| formula | symmetry | theory | result |
|---|---|---|---|
| Zr6IrP2 | P-62m | r2SCAN | Vzz(P) -0.06 ×10²¹ V/m²; phosphorus electric field gradient (EFG) asymmetry parameter 0.00 |
| Mo2Cr | P-3m1 | r2SCAN | Vzz(Mo) 0.40 ×10²¹ V/m²; molybdenum electric field gradient (EFG) asymmetry parameter 0.00; abs(CQ) for Mo 0.212 MHz; frequency of the uppermost Mo NQR line 0.064 MHz; Vzz(Cr) 0.22 ×10²¹ V/m²; chromium electric field gradient (EFG) asymmetry parameter 0.00 |